Computed values

SnGe2SeTe2 (P3m1, #156), (11-20) face, 8.3 Å thick layer | hybrid DFT (HSE06) | calculated VBM–CBM gap 0.94 eV
MoReSe4 (Cm, #8), 2D sheet, 2-layer slab | PBE+D3(BJ) | average nearest-neighbor distance 2.514 Å | distance between the outermost atomic planes 9.985 Å | mean spacing of neighbouring layers 6.409 Å
LaSbTe (P4/nmm), (100) surface, 8.8 Å film | DFT-LDA | E_vac − E_VBM 4.68 eV
MoPI (P63mc, #186), 2D sheet, 3-layer slab | r2SCAN+D3(BJ) (remark: doubtful) | work function 3.35 eV
Fe4Co (I4/mmm, #139), (001) face, 21.1 Å thick layer | DFT (PBEsol) | surface energy per unit area 3.07 J m-2
PdPt3Ge2Si2 (Pm, #6) | DFT (PBEsol) | DOS near EF (about ±0.4 eV) 0.259 states/eV per atom | ΔE_mix vs. Pmn21 Pt2GeSi and Pmn21 Pd2GeSi -11.76 meV atom⁻¹
ordered TaAs0.5P0.5 (Imm2, #44), (010) face, 8.5 Å thick layer | DFT (PBEsol) | DOS near EF (about ±0.2 eV) 0.665 states/eV per atom
PdSbTe (P213, #198), (001) face, 13.3 Å thick layer | DFT (PBE) | average nearest-neighbor distance 2.705 Å | z_max − z_min of the slab's atomic positions 11.63 Å | shortest interatomic distance d_min 2.658 Å